Computed values

According to r²SCAN+rVV10, Cs3Ac2US6 (space group C2/m) has a hole effective mass at 4° from the a axis of 18 mₑ.

According to r²SCAN, MgCdS2 (space group R-3m, #166) has an in-plane (ab) hole effective mass of 1.2 mₑ and a hole mass parallel to the c-axis of 1.0 mₑ.

According to r²SCAN+rVV10, GeF2 (space group P212121, #19) has a b-axis hole mass m_h,b of 2.0 mₑ, a hole mass parallel to the c-axis of 2.0 mₑ and a m_h* (∥ a) of 4.2 mₑ.

At the r²SCAN+U level, Sr2Mn(OH)6 (space group P21/c, #14) shows a b-axis hole mass m_h,b of 11 mₑ and a m_h* (∥ a) of 45 mₑ.

According to r²SCAN, K5EuMo4O16 (space group P2/m, #10) has a hole effective mass at 14° from [101] of 4.8 mₑ and an effective hole mass m_h parallel to [10−1] of 11 mₑ.

At the r²SCAN+rVV10 level, CoTeCl (space group C2/m, #12) shows a hole effective mass at 19° from [10−1] of 2.3 mₑ, a b-axis hole mass m_h,b of 3.1 mₑ and a hole effective mass at 22° from [101] of 7.8 mₑ.

At the r²SCAN level, K4Au3I (space group R-3m, #166) shows an in-plane (ab) hole effective mass of 0.35 mₑ and a hole mass parallel to the c-axis of 0.44 mₑ.

At the r²SCAN+U level, KBaCrO4 (space group Pnma, #62) shows a b-axis hole mass m_h,b of 2.4 mₑ, a hole mass parallel to the c-axis of 4.1 mₑ and a m_h* (∥ a) of 6.5 mₑ.

At the r²SCAN level, Sr2GdTaO6 (space group P21/c, #14) shows an effective mass of holes at 7° to the c-axis of 2.8 mₑ, a b-axis hole mass m_h,b of 3.0 mₑ and a hole effective mass m_h* at 7° from the (100) normal of 4.0 mₑ.

At the r²SCAN level, Cs2Pu(PO4)2 (space group P-3m1) shows an in-plane (ab) hole effective mass of 1.7 mₑ.

According to r²SCAN+rVV10, C10H16Cl2Si2 (space group P21/c, #14) has a b-axis hole mass m_h,b of 4.2 mₑ, a hole effective mass at 8° from the normal to the ab plane of 5.1 mₑ and a hole effective mass at 8° from the a axis of 12 mₑ.

At the r²SCAN level, TlNpGeO5 (space group C2/c, #15) shows a hole effective mass m_h* at 18° from the (100) normal of 16 mₑ and a b-axis hole mass m_h,b of 30 mₑ.